## gaseous W(CO)5(NMe3), name: pentacarbonyl(trimethylamine)tungsten
ωB97M-V//ωB97X-D3(BJ) results
weight of C-centered 2p orbitals in the relaxed anion's excess-electron orbital: 55 %
weight of O-centered 2p orbitals in the relaxed anion's excess-electron orbital: 23 %
weight of W-centered 5d orbitals in the relaxed anion's excess-electron orbital: 9 %
fraction of the relaxed anion's excess-electron orbital outside the occupied free-atom shells: 6 %
RMS radius of the excess-electron orbital in the relaxed anion: 2.5 Å

## gaseous NiMe2(cod), name: (1,5-cyclooctadiene)dimethylnickel
ωB97M-V//ωB97X-D3(BJ) results
weight of C-centered 2p orbitals in the relaxed anion's excess-electron orbital: 66 %
weight of Ni-centered 3d orbitals in the relaxed anion's excess-electron orbital: 19 %
weight of C-centered 2s orbitals in the relaxed anion's excess-electron orbital: 6 %
weight of H-centered 1s orbitals in the relaxed anion's excess-electron orbital: 5 %
RMS radius of the excess-electron orbital in the relaxed anion: 2.1 Å